Simulation summary

According to r2SCAN, Y2PdAu (Amm2) has a bare plasma frequency ωpl of 4.01 eV, a vF,rms of 5.09 ×10⁵ m/s, a bulk resistivity × electron mean free path of 16.8 ×10⁻¹⁶ Ω m², a smallest intraband plasma frequency of 3.24 eV, an ωp,max of 4.43 eV and a best-axis ρλ of 14.2 ×10⁻¹⁶ Ω m². According to r2SCAN, cubic Laves phase GdMg2 has an optical dielectric constant (real part, 633 nm) of -7.7 and an imaginary part of the relative permittivity at 633 nm of 13.